We ran PBE+D3(BJ) on zinc pyroarsenate (space group C2/m) and found that its CBM effective mass is 0.29 m_0. We ran DFT-PBEsol on Al₃PAsSb (space group P3m1) and found that its CBM effective mass is 0.33 m_0. We ran DFT-r2SCAN on InGaC₃N₆ (space group R3c) and found that its CBM effective mass is 0.89 m_0. We ran PBE+D3(BJ) on lithium metagermanate (space group Cmc2₁) ((010) biaxial strain, ε = +0.5%) and found that its CBM effective mass is 0.53 m_0.